| Formula | Space group | Case | Method | Remark | Result |
|---|---|---|---|---|---|
| HfCu₂ | P6/mmm, No. 191 | +2.25% (0001) biaxial strain | SG4 | doubtful | strain energy Es 10.16 meV/atom |
| ordered Sb₂Se₂Te₀.₅S₀.₅ | P2/m, No. 10 | -1.5% (001) biaxial strain | rVV10 | - | strain energy Es 3.258 meV/atom; average in-plane stress (tensile positive) -1.232 GPa |
| baddeleyite-type NbNO | P21/c | +1% biaxial strain in the (010) plane | OFR2 | - | strain energy Es 2.746 meV/atom; average in-plane stress (tensile positive) 4.411 GPa |
| GeSi3 | P3m1 | +2.4% biaxial strain in the (0001) plane, other dimensions held | PBEsol | - | strain energy Es 15.79 meV/atom; average in-plane stress (tensile positive) 4.871 GPa |